DFT (r2SCAN) run on Mg1 Rh9 V2 in P4/mmm, no. 123 finished: ρλ along the worst axis = 13.9 ×10⁻¹⁶ Ω m²
DFT (r2SCAN) run on P5 Yb1 in P21/m, no. 11 finished: ρλ along the worst axis = 107 ×10⁻¹⁶ Ω m²
DFT (r2SCAN) run on As2 Ca1 Cu6 in P4/mmm, no. 123 finished: ρλ along the worst axis = 15.2 ×10⁻¹⁶ Ω m²
DFT (r2SCAN) run on Au1 Ba2 Pd1 in P4/mmm, no. 123 finished: ρλ along the worst axis = 18.5 ×10⁻¹⁶ Ω m²
DFT (r2SCAN) run on CaMnIrP2 in I-4m2 finished: ρλ along the worst axis = 35.9 ×10⁻¹⁶ Ω m²
DFT (r2SCAN) run on Ag1 Au12 In6 in P-1, no. 2 finished: ρλ along the worst axis = 18.2 ×10⁻¹⁶ Ω m²
DFT (r2SCAN) run on B2 Ge1 Rh5 Zn2 in P4/mbm, no. 127 finished: ρλ along the worst axis = 36.1 ×10⁻¹⁶ Ω m²
DFT (r2SCAN) run on Nb2 Pt1 Ta3 in P4/mmm, no. 123 finished: ρλ along the worst axis = 15.2 ×10⁻¹⁶ Ω m²
DFT (r2SCAN) run on Ge2 Hf3 Rh4 Si2 in Immm, no. 71 finished: ρλ along the worst axis = 28.4 ×10⁻¹⁶ Ω m²
DFT (r2SCAN) run on Au1 Mg6 Pd1 in I4/mmm, no. 139 finished: ρλ along the worst axis = 14.3 ×10⁻¹⁶ Ω m²
DFT (r2SCAN) run on Co1 Ge4 Y2 in Amm2, no. 38 finished: ρλ along the worst axis = 43.6 ×10⁻¹⁶ Ω m²
DFT (r2SCAN) run on Ga1 Hf1 Pd1 in P-62m, no. 189 finished: ρλ along the worst axis = 313 ×10⁻¹⁶ Ω m²
DFT (r2SCAN) run on Cu1 In1 Sr1 in C2/m, no. 12 finished: ρλ along the worst axis = 32.9 ×10⁻¹⁶ Ω m²
DFT (r2SCAN) run on ScIr4B4 in P42/nmc finished: ρλ along the worst axis = 24.5 ×10⁻¹⁶ Ω m²
DFT (r2SCAN) run on Ga1 La1 Mg2 in Cmcm, no. 63 finished: ρλ along the worst axis = 57.8 ×10⁻¹⁶ Ω m²
r²SCAN+rVV10 run on Ca3Zn2Sb4 in C2/m finished: ρλ along the worst axis = 242 ×10⁻¹⁶ Ω m²